First-principles data

At the r²SCAN level, triclinic Yb2Te4SO14 (space group #2) shows a mean Bader effective charge Q_B of Yb of 2.27 e, a mean Bader effective charge Q_B of Te of 2.43 e, a mean Bader effective charge Q_B of S of 4.08 e and a mean Bader effective charge Q_B of O of -1.31 e.

According to r²SCAN, orthorhombic Sc8Ru2Pt (space group #44) has a mean Bader effective charge Q_B of Sc of 1.31 e, a mean Bader effective charge Q_B of Ru of -3.53 e and a mean Bader effective charge Q_B of Pt of -3.43 e.

At the r2SCAN+U level, CaNbWO6 (space group Pc) shows a mean Bader effective charge Q_B of Ca of 1.61 e, a mean Bader effective charge Q_B of Nb of 2.84 e, a mean Bader effective charge Q_B of W of 2.93 e and a mean Bader effective charge Q_B of O of -1.23 e.

At the r2SCAN+U+rVV10 level, trigonal RbLiMn2I8 (space group #147) shows a mean Bader effective charge Q_B of Rb of 0.87 e, a mean Bader effective charge Q_B of Li of 0.90 e, a mean Bader effective charge Q_B of Mn of 1.15 e and a mean Bader effective charge Q_B of I of -0.51 e.

According to r²SCAN, La8RuIrPd2 (space group P2/m) has a mean Bader effective charge Q_B of La of 1.07 e, a mean Bader effective charge Q_B of Ru of -2.16 e, a mean Bader effective charge Q_B of Ir of -2.36 e and a mean Bader effective charge Q_B of Pd of -2.01 e.

At the r²SCAN level, monoclinic LiTbP4O12 (space group #15) shows a mean Bader effective charge Q_B of Li of 0.91 e, a mean Bader effective charge Q_B of Tb of 2.38 e, a mean Bader effective charge Q_B of P of 3.89 e and a mean Bader effective charge Q_B of O of -1.57 e.

According to r²SCAN, tetragonal ScMg2In (space group #123) has a mean Bader effective charge Q_B of Sc of 1.22 e, a mean Bader effective charge Q_B of Mg of 0.75 e and a mean Bader effective charge Q_B of In of -2.71 e.

At the r2SCAN+rVV10 level, monoclinic Y3AsTe2 (space group #12) shows a mean Bader effective charge Q_B of Y of 1.69 e, a mean Bader effective charge Q_B of As of -2.10 e and a mean Bader effective charge Q_B of Te of -1.49 e.